GaAs grown in a hydrogen ambient (10^−1 bar, 600 °C, anion share 0.2) with Zn at a doping level of 10^16.4 cm⁻³ and given a post-growth anneal at 400 °C was studied in our DFT code (r2SCAN), where its log₁₀ of the free-hole density n_h in cm⁻³ equals 16.40 and its supersaturation in energy terms equals -1.05 eV. Within golden rule with model ε(q) on k·p from HSE with spin-orbit coupling, exact exchange interpolated by composition, GaIn3As3Sb at a strain of −1% is found to have a log10 of the phononless hole Auger coefficient of -26.28 cm⁶/s. A (11-21) slab of Ag2 Cu1 In3 Y3 [P-62m] was studied in RPBE (remark: on the YAg side of (11−21), nearest to Y), where its DFT-RPBE N2 dissociation barrier starting from the gas-phase molecule equals 0.58 eV, its RPBE activation energy for N2* dissociation equals 0.72 eV and its final-state energy E_FS for N2 dissociation (adjacent fragments, RPBE) equals -0.48 eV. Within DFT (r2SCAN), Ba3 Nb4 O15 Sr2 [P-3m1] is found to have a heat of formation of -3.21 eV/atom. Within DFT (r2SCAN), F6 Mg1 Pd1 [R-3] is found to have a magnetic moment of 0.00 μB per atom. Within our DFT code (PBEsol), Al2O3: the α-Al2O3(0001) surface with 1 Cl, 1 F and 2 H added, and 1 O removed, structure befe4e is found to have an E − E_start of -0.90 eV. Ni2 Pb1 Y5 [Cmcm] was studied in DFT (r2SCAN), where its volume equals 25.3 Å³ per atom. Within HSE06 defect energies, GaSe containing 10^17.5 Cd atoms/cm³, grown at 600 °C and anion richness 1 (0 = anion-poor, 1 = anion-rich) is found to have an acceptor binding energy of 0.256 eV. Within DFT (r2SCAN), Ir2 Si1 [Fm-3m] is found to have a volume of 14.7 Å³ per atom. F adsorbed on the Si-terminated 3C-SiC(111) surface strained by −0.5% was studied in VASP (HSE06), where its ionization potential equals 9.16 eV. Within DFT (r2SCAN), Bi1 Cd2 O6 P1 [Pnma] is found to have a magnetic moment of 0.00 μB per atom. Within DFT-PBE, a (331) slab of cubic CaAuBi is found to have a surface energy σ of 0.66 J m⁻². BaAg2GeS4 [I-42m] was studied in DFT (r2SCAN), where its calculated minimum direct energy gap equals 1.49 eV. Ba2 H6 Os1 [Fm-3m] was studied in G0W0@r2SCAN, where its calculated difference between the direct and fundamental G0W0 band gaps without excitonic effects equals 0.27 eV. Within DFT-PBE, a (0001) slab of Li1 Rh1 [P-6m2] is found to have a workfunction of 2.40 eV. HfF4 (hafnium fluoride) [C2/m] was studied in r2SCAN+rVV10, where its magnetic moment equals 0.00 μB per atom.